## RbTlB₂Br₈ in R3̄, no. 148
hybrid DFT (HSE06) results
theoretical E_gap: 5.54 eV

## InSnSeI in P3m1, no. 156
hybrid DFT (HSE06) results
theoretical E_gap: 0.14 eV

## NiNb₂O₆ in C2/m, no. 12
hybrid DFT (HSE06) results
theoretical E_gap: 3.04 eV
measured: NiNb2O6 (columbite-type orthorhombic, Pbcn): band gap 2.2 eV

## Th₂CP in R3̄m, no. 166
DFT (r2SCAN) results
theoretical E_gap: 0.00 eV

## CrI₂ in C2/m, no. 12
hybrid DFT (HSE06) results
theoretical E_gap: 2.44 eV

## C₆H₁₉N₇O₄ in P1̄, no. 2
r²SCAN+rVV10 results
theoretical E_gap: 5.16 eV

## Sr₂Pd₇Al₁₂ in P6̄, no. 174
DFT (r2SCAN) results
theoretical E_gap: 0.00 eV

## Rb₂Na₂IrO₄ in P2₁/c, no. 14
hybrid DFT (HSE06) results
theoretical E_gap: 2.53 eV

## Fe₂Rh₄Pt₃ in P1̄, no. 2
hybrid DFT (HSE06) results
theoretical E_gap: 0.00 eV

## BaAl₂Ge₂O₈ in P2₁/c, no. 14
hybrid DFT (HSE06) results
theoretical E_gap: 5.95 eV

## Mg2TiPt3 in P4/mmm
DFT (r2SCAN) results
theoretical E_gap: 0.00 eV

## Ca₈Mn₅Ti₃O₂₄ in P4/mmm, no. 123
hybrid DFT (HSE06) results
theoretical E_gap: 1.84 eV

## SrLaN₂ in C2/m, no. 12
hybrid DFT (HSE06) results
theoretical E_gap: 0.00 eV

## AgCrS2 in R-3m
DFT (r2SCAN) results
theoretical E_gap: 1.35 eV

## RbRhNpSe3 in P21/m
hybrid DFT (HSE06) results
theoretical E_gap: 0.00 eV

## V₂Se in P4/nmm, no. 129
hybrid DFT (HSE06) results
theoretical E_gap: 0.00 eV